{"compound": "Pb3ZrTi2O9", "space_group": "Cmm2", "system": "neutral O vacancy (next to 1 Ti), 30-atom cell", "method": "GGA-PBE", "mean outward displacement of first-shell atoms from the defect site [Å]": 0.127, "largest host-atom relaxation distance [Å]": 0.356}